First-principles data

Task: estimate the PBE result for the (110) facet of zinc-blende AlP (F-43m, #216) (5.8 Å film).
Answer: electron affinity 5.14 eV

Task: estimate the PBEsol result for the (010) facet of ScCu<sub>3</sub>In<sub>2</sub>O<sub>6</sub> (C2/m, #12) (9.8 Å film).
Answer: electron affinity 3.75 eV

Q: What does rev-vdW-DF2 give for a two-dimensional structure of CrPS<sub>4</sub> (C2/m, #12) (2 layers)?
A: The electron affinity is 5.25 eV.

Task: estimate the r2SCAN result for a two-dimensional structure of CrCoS<sub>2</sub>Br<sub>2</sub>.
Answer: electron affinity 5.80 eV

Q: What does revPBE+D3 give for the (0001) facet of beta-Si<sub>3</sub>N<sub>4</sub> (5.8 Å film)?
A: The electron affinity is 3.86 eV.
In the lab, Si3N4 (amorphous) shows an electron affinity of 2.1 eV.

Q: What does RPBE+D3 give for the (101) surface of KInTe2 (I4/mcm) (8.5 Å film)?
A: The electron affinity is 3.27 eV.

Q: What does HSE06@PBE give for a two-dimensional structure of ordered MoSe<sub>1.4</sub>Te<sub>0.6</sub> (Cm, #8) (1 layer) (remark: doubtful)?
A: The electron affinity is 3.59 eV.

Q: What does LDA give for a two-dimensional structure of ordered WS<sub>0.5</sub>Se<sub>1.5</sub> (Pmc2<sub>1</sub>, #26) (2 layers) (remark: doubtful)?
A: The electron affinity is 4.35 eV.